First-principles data

According to GGA-PBEsol, a (110) slab of In3ZnSr4 (P4/mmm, #123) (5.6 Å film) has a surface energy of 0.6 J m-2.

At the GGA-PBEsol level, a (100) slab of CoMgGe (P4/nmm, #129) (9.6 Å film) shows a surface energy of 1.5 J m-2.

At the LDA level, a (001) slab of PdSr2 (Pnma, #62) (14.5 Å film) (remark: doubtful: it includes the strain energy of another functional's geometry) shows a surface energy of 0.8 J m-2.

At the LDA level, the (100) surface of HfTaC2 (P4/nmm) (9.6 Å film) (remark: doubtful: it includes the strain energy of another functional's geometry) shows a surface energy of 4.0 J m-2.

At the WC level, a (100) slab of GaPd7As2 (I4/mmm, #139) (5.9 Å film) (remark: doubtful: it includes the strain energy of another functional's geometry) shows a surface energy of 1.4 J m-2.

According to PET-MAD-S 1.6 (machine-learned potential), the (10-10) surface of Sc3Ga4Ge2 (P-62m) (11.9 Å film) has a surface energy of 0.9 J m-2.

At the MACE-MPA-0 (machine-learned potential) level, a (10-10) slab of Mo6Nb (R-3, #148) (3.4 Å film) shows a surface energy of 2.7 J m-2.

According to r²SCAN, a (110) slab of Al2AgMn (P4/mmm, #123) (7.9 Å film) has a surface energy of 1.4 J m-2.

At the GGA-PBEsol level, a (110) slab of RuY2Ca (P4/mmm, #123) (12.0 Å film) shows a surface energy of 1.0 J m-2.

According to BEEF-vdW, a (0001) slab of nickel (Ni) (R-3m, #166) (12.0 Å film) (remark: doubtful: it includes the strain energy of another functional's geometry) has a surface energy of 1.9 J m-2. In the lab, Ni (Fm-3m) shows a mean surface energy of 1.9 J/m².

According to r²SCAN, the (110) surface of HfTa2Mn3 (P4/mmm) (8.6 Å film) has a surface energy of 2.4 J m-2.

At the r²SCAN level, a (110) slab of Bi4Y5Te (I4/m, #87) (13.9 Å film) shows a surface energy of 0.8 J m-2.

According to LDA, a (110) slab of Ir5MoTi4 (P4/mmm, #123) (8.1 Å film) (remark: doubtful: it includes the strain energy of another functional's geometry) has a surface energy of 3.2 J m-2.

According to vdW-DF-cx, a (001) slab of B1 indium(II) selenide (14.5 Å film) (remark: doubtful: it includes the strain energy of another functional's geometry) has a surface energy of 0.4 J m-2.

According to EAM (force field), a (110) slab of Mo2Ta3 (I4/mmm, #139) (6.8 Å film) has a surface energy of 2.1 J m-2.

According to HSE, the (001) surface of AgSn2Bi (P21/m) (11.1 Å film) (remark: doubtful: it includes the strain energy of another functional's geometry) has a surface energy of 0.4 J m-2.

At the PET-OMAD-S (machine-learned potential) level, a (010) slab of Mo3W2Ta3 (Immm, #71) (4.5 Å film) shows a surface energy of 3.0 J m-2.

According to LDA, a (100) slab of PtPdGe (I-4m2, #119) (7.9 Å film) (remark: doubtful: it includes the strain energy of another functional's geometry) has a surface energy of 1.7 J m-2.

According to HSE03+SOC, a (100) slab of SnCuPt4 (C2/m, #12) (4.4 Å film) (remark: doubtful: it includes the strain energy of another functional's geometry) has a surface energy of 1.4 J m-2.

At the r²SCAN level, a (10-10) slab of AlY6Te2 (P-62m, #189) (14.2 Å film) shows a surface energy of 0.7 J m-2.

At the r²SCAN level, a (010) slab of TiNiLa2O6 (P21/c, #14) (5.5 Å film) shows a surface energy of 1.2 J m-2.

According to r²SCAN, a (010) slab of GaInS2 (P21/m, #11) (11.0 Å film) has a surface energy of 0.3 J m-2.

According to r²SCAN, a (110) slab of PuK2Cl6 (C2/m, #12) (11.7 Å film) (remark: doubtful: it includes the strain energy of another functional's geometry) has a surface energy of 0.1 J m-2.

According to GGA-PBEsol, a (001) slab of Au2Mg4Ca (P42/mnm, #136) (4.4 Å film) has a surface energy of 0.9 J m-2.